Simulation summary

## (101) MgLa2N2 surface (I4/mmm), slab thickness = 10.8 Å
r2SCAN meta-GGA results
density of states within about 0.2 eV of the Fermi level: 0.483 states/eV per atom

## (110) Cu8In surface (I4/mmm), slab thickness = 11.0 Å
TM results
density of states within about 0.2 eV of the Fermi level: 0.332 states/eV per atom

## (11-20) Ni2AgCuIn2 surface (P3m1), slab thickness = 4.3 Å
GGA-PBEsol results
density of states within about 0.2 eV of the Fermi level: 0.719 states/eV per atom

## (100) YScSi surface (I4/mmm), slab thickness = 6.3 Å
r2SCAN+D3(BJ) results
density of states within about 0.2 eV of the Fermi level: 1.276 states/eV per atom

## (10-10) BaIrO3 surface (P63mc), slab thickness = 9.9 Å
r2SCAN meta-GGA results
density of states within about 0.2 eV of the Fermi level: 0.415 states/eV per atom

## (10-10) Sc6RuP2 surface (P-62m), slab thickness = 6.2 Å
r2SCAN meta-GGA results
density of states within about 0.2 eV of the Fermi level: 1.099 states/eV per atom

## (100) TaTi2Si3 surface (P2/m), slab thickness = 11.2 Å
HSE06 hybrid DFT results
remark: doubtful
density of states within about 0.2 eV of the Fermi level: 0.404 states/eV per atom

## (111) L12 NbRh3 surface, slab thickness = 4.4 Å
mBEEF results
density of states within about 0.2 eV of the Fermi level: 1.092 states/eV per atom

## (001) CoPdNi surface (C2/m), slab thickness = 10.1 Å
GGA-PBEsol results
density of states within about 0.2 eV of the Fermi level: 1.054 states/eV per atom
spin polarisation near the Fermi level: -73.30 %
largest spin moment on one atom: 1.981 μB

## (10-10) CaHgSn surface (P63mc), slab thickness = 12.5 Å
GGA-PBEsol results
density of states within about 0.2 eV of the Fermi level: 0.425 states/eV per atom

## (100) Ta2Nb4CN5 surface (C2/m), slab thickness = 11.3 Å
DFT-LDA results
density of states within about 0.2 eV of the Fermi level: 0.332 states/eV per atom

## CaPtAl, (100) thin film, approximately 7 Å thick
HSE06 hybrid DFT results
density of states within about 0.2 eV of the Fermi level: 0.559 states/eV per atom

## (0001) Mg2PtSn surface (P63/mmc), slab thickness = 4.2 Å
HSE06 hybrid DFT results
remark: doubtful
density of states within about 0.2 eV of the Fermi level: 0.307 states/eV per atom

## Pt6Cu5Sb, (001) thin film, film thickness ~12 Å, plane indexed on the ordered lattice, Au replacing the outermost Cu atoms
HSE12 results
density of states within about 0.2 eV of the Fermi level: 0.275 states/eV per atom

## ScAuIn (P63/mmc), (10-10) surface, 4.1 Å film
GGA-PBEsol results
density of states within about 0.2 eV of the Fermi level: 0.612 states/eV per atom

## (110) Mg3PdZn surface (C2/m), slab thickness = 8.7 Å
r2SCAN+SOC results
remark: doubtful
density of states within about 0.2 eV of the Fermi level: 0.365 states/eV per atom

## (101) Y5PdIn4 surface (P4/mmm), slab thickness = 13.8 Å
HSEsol results
density of states within about 0.2 eV of the Fermi level: 0.585 states/eV per atom

## Mg3Y3Pd2Au, (10-10) film, about 13 Å thick (on the ordered crystal's own axes), with Sc for the outermost Y
HSE06 hybrid DFT results
density of states within about 0.2 eV of the Fermi level: 0.713 states/eV per atom

## CrB-type NbB (Cmcm), (100) surface, 9.8 Å film
SCAN+rVV10 results
density of states within about 0.2 eV of the Fermi level: 0.458 states/eV per atom

## (001) Pd6CuAl2 surface (Fmmm), slab thickness = 18.2 Å
LDA (VWN) results
density of states within about 0.2 eV of the Fermi level: 0.311 states/eV per atom

## W5RuPt4 (P4/mmm)
GGA-PBEsol results
density of states within about 0.2 eV of the Fermi level: 0.612 states/eV per atom
shear modulus (Hill average): 166.8 GPa
Young's modulus (Hill average): 427.5 GPa
elastic constant C11: 649.4 GPa
elastic constant C12: 96.21 GPa
elastic constant C13: 229.8 GPa

## Ta3Mo, (001) thin film, approx. thickness: 11 Å, orientation: {332} (parent cubic basis), substitution: W for outermost Ta
rMS-RPBEl results
density of states within about 0.2 eV of the Fermi level: 0.770 states/eV per atom

## ErTiGe, (001) thin film, roughly 8 Å in thickness, outermost Er sites occupied by La
PBEsol+U+SOC results
density of states within about 0.2 eV of the Fermi level: 0.931 states/eV per atom
largest spin moment on one atom: 0.307 μB
largest orbital moment on one atom, in size: 0.006 μB

## (100) Ta2PtPd4 surface (C2/m), slab thickness = 13.3 Å
HSE06 hybrid DFT results
density of states within about 0.2 eV of the Fermi level: 0.405 states/eV per atom

## Ba4Sr2Ca3 (C2/m), (010) surface, 9.3 Å film
GGA-PBEsol results
density of states within about 0.2 eV of the Fermi level: 1.577 states/eV per atom

## HfTi2CrC4 (C2/m)
r2SCAN meta-GGA results
density of states within about 0.2 eV of the Fermi level: 0.279 states/eV per atom
spin polarisation near the Fermi level: 53.50 %
largest spin moment on one atom: 1.986 μB

## (100) YbNi2B2C surface (I4/mmm), slab thickness = 6.9 Å
GGA-PBEsol results
density of states within about 0.2 eV of the Fermi level: 0.805 states/eV per atom

## (001) Ba2GaSe surface (Cmcm), slab thickness = 9.0 Å
vdW-DF-C09 results
density of states within about 0.2 eV of the Fermi level: 0.373 states/eV per atom

## CoSn2 (I4/mcm)
GGA-PBEsol results
density of states within about 0.2 eV of the Fermi level: 0.491 states/eV per atom

## Sc4TiSb5, (001) thin film, approx. thickness: 14 Å, orientation: {100} (parent cubic basis), substitution: La for outermost Sc
r2SCAN meta-GGA results
density of states within about 0.2 eV of the Fermi level: 0.446 states/eV per atom

## (101) SrCa2Au3 surface (P4/mmm), slab thickness = 6.9 Å
GGA-PBEsol results
density of states within about 0.2 eV of the Fermi level: 0.539 states/eV per atom

## VSnPtSe6 (Cm), 2D form, N = 2 layers
DFT-LDA results
density of states within about 0.2 eV of the Fermi level: 0.411 states/eV per atom
spin polarisation near the Fermi level: 84.19 %
largest spin moment on one atom: 1.110 μB